Simulation summary

Calculations on gaseous SeO2(OH) (name: hydroxodioxoselenium) with ωB97X-D3(BJ) yield a maximum Hirshfeld spin population (α − β) of one monoatomic oxygen ligand on the central selenium of 0.33 and an OH ligand Hirshfeld spin population of 0.10.